Calculated properties

We ran strained cells' levels (r2SCAN, without spin-orbit coupling) on Mg3BiSb5 (I212121) (temperature: 900, bands: hse06, carriers: electrons, doping: 19) and found that its deformation potential constant E1 for electrons is 2.4 eV.
When In4SnTe4 (I-4) (temperature: 600, bands: hse06, carriers: electrons, doping: 19) is calculated with strained cells' levels (r2SCAN, without spin-orbit coupling), the deformation potential constant E1 for electrons is 3.6 eV.
We ran strained cells' levels (r2SCAN, without spin-orbit coupling) on LaMo3O6 (P-1) (temperature: 900, bands: hse06, carriers: electrons, doping: 19) and found that its deformation potential constant E1 for electrons is 1.3 eV.
When CdGa4Sb4Se (R3m) is calculated with strained cells' levels (r2SCAN, without spin-orbit coupling), the deformation potential constant E1 for electrons is 6.5 eV.
We ran strained cells' levels (r2SCAN, without spin-orbit coupling) on SnGeTe2 (R3m) (temperature: 600, bands: hse06, carriers: electrons, doping: 19) and found that its deformation potential constant E1 for electrons is 2.6 eV.
We ran strained cells' levels (r2SCAN, without spin-orbit coupling) on Ni2In2O7 (Fd-3m) (temperature: 900, bands: hse06, carriers: electrons, doping: 19) and found that its deformation potential constant E1 for electrons is 3.1 eV.
We ran strained cells' levels (r2SCAN, without spin-orbit coupling) on InGaAl2Sb4 (I-4) (temperature: 900, bands: hse06, carriers: electrons, doping: 19) and found that its deformation potential constant E1 for electrons is 3.2 eV.
We ran strained cells' levels (r2SCAN, without spin-orbit coupling) on SrCu2SiTe4 (I-42m) (temperature: 600, bands: hse06, carriers: electrons, doping: 19) and found that its deformation potential constant E1 for electrons is 0.7 eV.